When Be2HfO4 in C222 is calculated with DFT (r2SCAN), the net magnetic moment μ is 0.00 μB/atom. We ran hybrid DFT (HSE06) on TeS2 in R-3m and found that its calculated smallest valence-to-conduction band separation at the same k-point is 0.89 eV. We ran r²SCAN+rVV10 on the (112) surface plane of Zn3AsP in I41/acd, No. 142 and found that its surface formation energy is 0.51 J m-2. We ran hybrid DFT (HSE06) on chalcopyrite-type CuPN2 and found that its calculated band gap is 3.29 eV. We ran r²SCAN+rVV10 on the (20-1) surface plane of NaAu4Ga2 in P21/c, No. 14 and found that its surface formation energy is 0.96 J m-2. When YB3O6 in R3, No. 146 (temperature: 300) is calculated with DFT (r2SCAN), the lattice thermal conductivity along [001] at 300 K obtained by solving the BTE with r2SCAN force constants is 8.68 W/m·K. We ran DFT (r2SCAN) on MgHfZrN3 in Imm2, No. 44 and found that its net magnetic moment μ is 0.00 μB/atom. In the lab, Bi2O3 (α (bismite), P21/c) shows a density of 9.37 g/cm³ (calculated from unit cell, X-ray density). In the lab, Bi2O3 (α) shows a band gap of 2.85 eV (indirect). In the lab, Bi2O3 (β, tetragonal, P-421c) shows a band gap of 2.58 eV. When HP-Bi2O3 is calculated with r²SCANh, the calculated smallest valence-to-conduction band separation at the same k-point is 2.76 eV, the calculated Eg (with SOC) is 2.63 eV, the density is 9.68 g cm⁻³ and the E_hull (compound itself excluded from the hull) is 40 meV/atom. We ran derived from first-order quasi-harmonic phonons in HSE06 (with r²SCAN's k-mesh correction) on Mg4P6N12Te in P63mc, No. 186 and found that its adiabatic-to-isothermal elastic relaxation strength at 300 K with the HSE06 hybrid functional is 0.53 parts per thousand. When the (10-14) surface plane of TiVC2 in R-3m, No. 166 is calculated with DFT (r2SCAN), the surface formation energy is 1.52 J m-2. When the (110) surface plane of ReRu2Al3Ge2 in P4/mmm, No. 123 is calculated with DFT (r2SCAN), the surface formation energy is 1.86 J m-2. When BiAsO3 in Pna21, No. 33 is calculated with r²SCAN+D4, the average volume per atom is 15.3 Å³/atom. When CoRh3O6 in R3, No. 146 is calculated with hybrid DFT (HSE06), the calculated band gap is 2.47 eV. When FeNbO4 in Pbcn, No. 60 is calculated with r²SCAN+U, the density is 5.32 g cm⁻³. When K3NaO in Pm-3m is calculated with hybrid DFT (HSE06), the calculated smallest valence-to-conduction band separation at the same k-point is 0.82 eV. As measured, SnS (Pnma) has a shear modulus of 14.5 GPa (ultrasonic pulse echo) and a Young's modulus of 39.6 GPa (ultrasonic pulse echo). We ran r²SCAN+rVV10 on SnS in Ama2, No. 40 and found that its G is 19 GPa and its Young's modulus E is 46 GPa.